Computed values

Within r2SCAN+U, Na₂Ni₃O₅ (space group P1̄, no. 2) is found to have a shear modulus of elasticity of 91 GPa and a modulus of elasticity of 225 GPa. Within r2SCAN+rVV10, Mo₃Se₄ (space group P6₃/m, no. 176) is found to have a shear modulus of elasticity of 46 GPa and a modulus of elasticity of 115 GPa. Within PBEsol, B11 TiAu (space group P4/nmm, no. 129) is found to have a shear modulus of elasticity of 70 GPa and a modulus of elasticity of 185 GPa. ZrIrGe (space group Pnma, no. 62) was studied in r2SCAN, where its shear modulus of elasticity equals 98 GPa and its modulus of elasticity equals 252 GPa. Fe₂Ir (space group P4/mmm, no. 123) was studied in r2SCAN, where its shear modulus of elasticity equals 100 GPa and its modulus of elasticity equals 263 GPa. Within r2SCAN, Bi₃HfGe₆O₁₈ (space group P1, no. 1) is found to have a shear modulus of elasticity of 32 GPa and a modulus of elasticity of 81 GPa. Within r2SCAN, Zr4TiSiSb2 (space group I4/mcm) is found to have a shear modulus of elasticity of 66 GPa and a modulus of elasticity of 170 GPa. Within r2SCAN, K3As2Te4 (space group P21/c) is found to have a shear modulus of elasticity of 6 GPa and a modulus of elasticity of 15 GPa. Within r2SCAN, YIrCd₂ (space group Cmcm, no. 63) is found to have a shear modulus of elasticity of 31 GPa and a modulus of elasticity of 85 GPa. RbZnCl₃ (space group P2₁, no. 4) was studied in r2SCAN, where its shear modulus of elasticity equals 4 GPa and its modulus of elasticity equals 11 GPa. Within r2SCAN, Ta₄Ru (space group R3̄m, no. 166) is found to have a shear modulus of elasticity of 85 GPa and a modulus of elasticity of 226 GPa. Within r2SCAN, Sr₂NiNbO₆ (space group I4/m, no. 87) is found to have a shear modulus of elasticity of 67 GPa and a modulus of elasticity of 177 GPa.